First-principles data

With DD-PBE0 on HSE06 geometries, we obtain for the Hf$_{\mathrm{Al}}$–V$_{\mathrm{N}}$ pair in 2H-AlN (charge 0, spin 1, about Cs symmetry, nucleus: Al with 4 N at 1.87 to 1.90 Å, 5.31 Å from the atom with the most spin, mean of 2 alike) a quadrupole coupling eQVzz/h of ²⁷Al of 1.92 MHz and a net spin on the atom (in its Voronoi cell) of 0.009 electrons.
Calculations on a Ru$_{\mathrm{Al}}$ center in alpha-Al$_2$O$_3$ (charge 0, spin 1/2, about C3 symmetry, nucleus: Al with 6 O at 1.84 to 2.02 Å, 2.67 Å from the atom with the most spin) with r²SCAN on HSE06 geometries yield a quadrupole coupling eQVzz/h of ²⁷Al of 3.96 MHz and a net spin on the atom (in its Voronoi cell) of 0.002 electrons.